Simulation summary

We ran GGA-PBEsol on HfZr7S4 (space group No. 8) and found that its mixing energy relative to Hf2S and Zr2S in the P63/mmc structure is -0.030 meV/atom.